According to DD-PBE0 on HSE06 geometries, a substitutional Mn impurity at the Ti site (Mn_Ti) in antiferrodistortive STO (charge -1, spin 2, about C1 symmetry, nucleus: Ti with 6 O at 1.83 to 2.04 Å, 3.91 Å from the atom with the most spin) (remark: hardly checked against measurements for such a metal; some of the distortion may be the host's own) has a ⁴⁷Ti isotropic hyperfine coupling constant of -0.91 MHz and a ⁴⁷Ti anisotropic hyperfine coupling b (A∥ = a + 2b) of -0.24 MHz.
At the r2SCAN on HSE06 geometries level, a substitutional Tc impurity at the Ti site (Tc_Ti) in rutile (titanium dioxide) (charge -2, spin 3/2, about Cs symmetry, nucleus: Ti with 6 O at 1.87 to 2.02 Å, 3.56 Å from the atom with the most spin) (remark: hardly checked against measurements for such a metal; this charge is never the stable one; much of the isotropic part may be the PAW potential's error; the orbital term is left out, and may be large; in a test radical the isotropic part was over 25% off the all-electron value) shows a ⁴⁷Ti isotropic hyperfine coupling constant of 0.05 MHz.
At the PBEsol on HSE06 geometries level, the Ti–Li complex (Ti_Ga–Li_Ga) in β-gallium(III) oxide (charge +2, spin 3/2, on the Ga site with 4 O at a mean 1.84 Å and the Ga site with 6 O at a mean 2.00 Å, about Cs symmetry, nucleus: Ti with 6 O at 1.88 to 2.13 Å, part of the defect, 3.65 Å from the atom with the most spin) (remark: transition-metal guests' couplings missed their lab check; the ground state is unsure) shows a ⁴⁷Ti isotropic hyperfine coupling constant of 0.07 MHz and a ⁴⁷Ti anisotropic hyperfine coupling b (A∥ = a + 2b) of -0.04 MHz.
At the r2SCAN on HSE06 geometries level, Ti on Al's site next to Zn on Al's site in wurtzite AlN (space group P63mc) (charge +1, spin 1/2, about Cs symmetry, nucleus: Ti with 4 N at 1.89 to 1.93 Å, part of the defect, 4.95 Å from the atom with the most spin) (remark: transition-metal guests' couplings missed their lab check; in a test radical the isotropic part was over 25% off the all-electron value) shows a ⁴⁷Ti isotropic hyperfine coupling constant of -2.61 MHz and a ⁴⁷Ti anisotropic hyperfine coupling b (A∥ = a + 2b) of -0.21 MHz.